Calculated properties

the gas-phase ligand exchange Ru(Me-amd)2(CO)2 + Al(CH3)3 → Ru(Me-amd)(CH3)(CO)2 + Al(Me-amd)(CH3)2, Me-amd: N,N'-dimethylacetamidinate | r²SCAN-D4//ωB97X-D3(BJ) (remark: not checked against measurements) | transition-state enthalpy at 298 K (relative to the separated reactants, singlet path, step 1 of 2) -28.5 kJ/mol
the gas-phase addition MoO2I2 + HCHO → Mo(HCOO)(OH)I2 | CCSD(T)//ωB97X-D3(BJ) (remark: not checked against measurements; its basis overbinds saddles with such heavy atoms, so the barrier is probably too low) | transition-state enthalpy at 298 K (relative to the separated reactants, singlet path, step 2 of 2) 201.5 kJ/mol
gas-phase silylation Ir(C2H4)2Cp + SiH4 → Ir(C2H4)2(SiH3) + CpH | r²SCAN-D4//ωB97X-D3(BJ) (remark: not checked against measurements) | transition-state enthalpy at 298 K (relative to the separated reactants, singlet path, step 1 of 2) 91.5 kJ/mol
bimolecular gas-phase addition step HCHO + MoO2Br2 → Mo(HCOO)(OH)Br2 | PW6B95-D3(BJ)//ωB97X-D3(BJ) (remark: not checked against measurements) | transition-state enthalpy at 298 K (relative to the separated reactants, triplet path, step 1 of 2) 214.9 kJ/mol
the gas-phase reaction Al(CH3CH(CH3)O)(CH3)2 + Si(OH)3(Si(OH)3) → Al(Si(OH)3)(CH3)2 + Si(OH)3(OCH(CH3)2), second reactant: a molecular model of an oxygen vacancy, which is an Si-Si bond; surface modeled: silica | PBE0-D3(BJ)//ωB97X-D3(BJ) (remark: not checked against measurements; another of the model's groups binds in the highest saddle, which may lie too low) | transition-state enthalpy at 298 K (relative to the separated reactants, singlet path, step 1 of 2) -32.4 kJ/mol
the gas-phase ligand exchange BCl3 + BH3 → BHCl2 + BH2Cl | r²SCAN-D4//ωB97X-D3(BJ) (remark: not checked against measurements) | transition-state enthalpy at 298 K (relative to the separated reactants, singlet path, step 2 of 2) -26.4 kJ/mol
gas-phase reaction Al(CH3CH(CH3)O)(CH3)2 + Si(NH2)4 → Al(CH3)2(NH2) + Si(NH2)3(OCH(CH3)2), second reactant: a molecular model of an amino group; surface modeled: silicon nitride | PBE0-D3(BJ)//ωB97X-D3(BJ) (remark: not checked against measurements) | transition-state enthalpy at 298 K (relative to the separated reactants, singlet path, step 2 of 2) -74.9 kJ/mol
the gas-phase ligand exchange WF6 + BCl3 → WClF5 + BCl2F | PBE0-D3(BJ)//ωB97X-D3(BJ) (remark: not checked against measurements) | transition-state enthalpy at 298 K (relative to the separated reactants, singlet path, step 2 of 2) 62.6 kJ/mol
exchange reaction RhF6(g) + Al(CH3)3(g) → Rh(CH3)F5(g) + Al(CH3)2F(g) | PW6B95-D3(BJ)//ωB97X-D3(BJ) (remark: not checked against measurements; one step's saddle wasn't found in DFT) | transition-state enthalpy at 298 K (relative to the separated reactants, quartet path, step 2 of 2) -346.1 kJ/mol
the gas-phase ligand exchange Mo(CH2CHCH2)Cp(CO)2 + AlH3 → MoHCp(CO)2 + AlH2(CH2CHCH2) | PBE0-D3(BJ)//ωB97X-D3(BJ) (remark: not checked against measurements; one step's saddle wasn't found in DFT) | transition-state enthalpy at 298 K (relative to the separated reactants, singlet path, step 1 of 2) 51.1 kJ/mol
the gas-phase reaction Al(CH3CH(CH3)O)(CH3)2 + SiH(OSiH3)3 → Al(Si(OSiH3)3)(CH3)2 + CH3CH(CH3)OH, second reactant: a molecular model of a hydride; surface modeled: silica | PW6B95-D3(BJ)//ωB97X-D3(BJ) (remark: not checked against measurements; another of the model's groups binds in the highest saddle, which may lie too low) | transition-state enthalpy at 298 K (relative to the separated reactants, singlet path, step 2 of 2) 103.3 kJ/mol
the gas-phase oxidative addition Co(CO)3 + H2 → CoH2(CO)3 | PBE0-D3(BJ)//ωB97X-D3(BJ) (remark: the same calculation in ωB97M-V missed its lab check on activation energies; a lower saddle may exist) | transition-state enthalpy at 298 K (relative to the separated reactants, doublet path, step 2 of 2) 32.4 kJ/mol
exchange reaction GaF3(g) + BH3(g) → GaHF2(g) + BH2F(g) | CCSD(T)//ωB97X-D3(BJ) (remark: not checked against measurements; its basis overbinds saddles with such heavy atoms, so the barrier is probably too low) | transition-state enthalpy at 298 K (relative to the separated reactants, singlet path, step 2 of 2) -96.1 kJ/mol
bimolecular gas-phase addition step BCl3 + MoOCl4 → Mo(BCl2O)Cl5 | PBE0-D3(BJ)//ωB97X-D3(BJ) (remark: not checked against measurements) | transition-state enthalpy at 298 K (relative to the separated reactants, singlet path, step 1 of 2) 49.9 kJ/mol
the gas-phase ligand exchange MoF6 + Al(CH3)2Cl → MoClF5 + Al(CH3)2F | PBE0-D3(BJ)//ωB97X-D3(BJ) (remark: not checked against measurements) | transition-state enthalpy at 298 K (relative to the separated reactants, singlet path, step 2 of 2) 13.1 kJ/mol
gas-phase oxygen atom transfer reaction WO3 + CO → WO2 + CO2 | ωB97M-V//ωB97X-D3(BJ) (remark: this method missed its lab check on activation energies; DFT didn't confirm the whole path) | transition-state enthalpy at 298 K (relative to the separated reactants, singlet path, step 1 of 2) -67.2 kJ/mol
gas-phase reaction between CoCl2 and SiH3 yielding CoCl and SiH3Cl by abstraction | PW6B95-D3(BJ)//ωB97X-D3(BJ) (remark: the same calculation in ωB97M-V missed its lab check on activation energies; the saddle lies below the separated products; part of the path wasn't followed, so the barrier may be higher) | transition-state enthalpy at 298 K (relative to the separated reactants, triplet path) -135.6 kJ/mol
gas-phase silylation Ir(acac)(CO)2 + SiHCl3 → Ir(SiCl3)(CO)2 + Hacac, Hacac: acetylacetone (enol), acac: acetylacetonate | PW6B95-D3(BJ)//ωB97X-D3(BJ) (remark: not checked against measurements) | transition-state enthalpy at 298 K (relative to the separated reactants, singlet path, step 2 of 2) 85.3 kJ/mol
the gas-phase addition WOF4 + BH3 → WH(BH2O)F4 | PW6B95-D3(BJ)//ωB97X-D3(BJ) (remark: not checked against measurements) | transition-state enthalpy at 298 K (relative to the separated reactants, singlet path, step 1 of 2) -5.2 kJ/mol
vapor-phase conversion of Ni(acac)2 and AlH3 into NiH(acac) and AlH2(acac) via exchange of ligands, acac: acetylacetonate | r²SCAN-D4//ωB97X-D3(BJ) (remark: not checked against measurements; a ground state's spin is unsure) | transition-state enthalpy at 298 K (relative to the separated reactants, triplet path, step 2 of 2) -161.6 kJ/mol
reaction in which gaseous Ir(acac)(CO)2 and SiH2Cl2 swap ligands to produce gaseous IrCl(CO)2 and SiH2ClOC(CH3)(CHC(CH3)(O)), acac: acetylacetonate | PW6B95-D3(BJ)//ωB97X-D3(BJ) (remark: not checked against measurements) | transition-state enthalpy at 298 K (relative to the separated reactants, singlet path, step 1 of 2) 80.5 kJ/mol
gas-phase oxidative addition Mo(CH2CHCH2)Cp(CO) + H2 → MoH2(CH2CHCH2)Cp(CO) | PBE0-D3(BJ)//ωB97X-D3(BJ) (remark: the same calculation in ωB97M-V missed its lab check on activation energies) | transition-state enthalpy at 298 K (relative to the separated reactants, singlet path, step 2 of 2) -91.7 kJ/mol
the gas-phase reaction Hf(CH3O)3Cp + cyclo[OSiH2OSiH2] → Hf(OSiH2OSiH2OCH3)(CH3O)2Cp, second reactant: a molecular model of a siloxane ring of two Si; surface modeled: silica | PBE0-D3(BJ)//ωB97X-D3(BJ) (remark: not checked against measurements) | transition-state enthalpy at 298 K (relative to the separated reactants, singlet path, step 2 of 2) -106.1 kJ/mol
the gas-phase ligand exchange IrF6 + BH3 → IrHF5 + BH2F | r²SCAN-D4//ωB97X-D3(BJ) (remark: not checked against measurements; DFT didn't confirm the whole path; strong spin-orbit coupling is left out) | transition-state enthalpy at 298 K (relative to the separated reactants, quartet path, step 2 of 2) -3.0 kJ/mol
gas-phase reaction Ru(C2H5)Cp(CO)2 + B(OH)(OSiH3)2 → Ru(OB(OSiH3)2)Cp(CO)2 + C2H6, second reactant: a molecular model of boron's hydroxyl; surface modeled: silica | PW6B95-D3(BJ)//ωB97X-D3(BJ) (remark: not checked against measurements) | transition-state enthalpy at 298 K (relative to the separated reactants, singlet path, step 1 of 2) 140.8 kJ/mol
gas-phase silylation Ir(MeCp)(cod) + SiH4 → Ir(SiH3)(cod) + MeCpH, MeCpH: 1-methylcyclopentadiene, cod: 1,5-cyclooctadiene | ωB97M-V//ωB97X-D3(BJ) (remark: not checked against measurements) | transition-state enthalpy at 298 K (relative to the separated reactants, singlet path, step 2 of 2) 116.7 kJ/mol
the gas-phase ligand exchange RhF6 + AlCl3 → RhClF5 + AlCl2F | r²SCAN-D4//ωB97X-D3(BJ) (remark: not checked against measurements; a lower saddle may exist) | transition-state enthalpy at 298 K (relative to the separated reactants, quartet path, step 2 of 2) -88.6 kJ/mol
gas-phase reaction RuCp2 + Si(OH)3(Si(OH)3) → Ru(Si(OH)3)Cp + Si(OH)3(cyclo[CHCHCHCHCH]), second reactant: a molecular model of an oxygen vacancy, which is an Si-Si bond; surface modeled: silica | ωB97M-V//ωB97X-D3(BJ) (remark: not checked against measurements) | transition-state enthalpy at 298 K (relative to the separated reactants, singlet path, step 2 of 2) 125.4 kJ/mol
the gas-phase ligand exchange Ru(C2H5)Cp(CO)2 + AlCl3 → Ru(C2H5)Cl(CO)2 + AlCpCl2 | ωB97M-V//ωB97X-D3(BJ) (remark: not checked against measurements) | transition-state enthalpy at 298 K (relative to the separated reactants, singlet path, step 1 of 2) 38.9 kJ/mol
gas-phase silylation Rh(C2H4)2Cp + SiH4 → Rh(C2H4)2(SiH3) + CpH | ωB97M-V//ωB97X-D3(BJ) (remark: not checked against measurements; a lower saddle may exist) | transition-state enthalpy at 298 K (relative to the separated reactants, singlet path, step 2 of 2) 122.2 kJ/mol
bimolecular gas-phase addition step BH3 + MoOCl3 → MoH(BH2O)Cl3 | PBE0-D3(BJ)//ωB97X-D3(BJ) (remark: not checked against measurements; part of the path wasn't followed, so the barrier may be higher) | transition-state enthalpy at 298 K (relative to the separated reactants, doublet path, step 2 of 2) -28.7 kJ/mol
the gas-phase ligand exchange WF6 + AlH(CH3)2 → WHF5 + Al(CH3)2F | r²SCAN-D4//ωB97X-D3(BJ) (remark: not checked against measurements) | transition-state enthalpy at 298 K (relative to the separated reactants, singlet path, step 1 of 2) -5.5 kJ/mol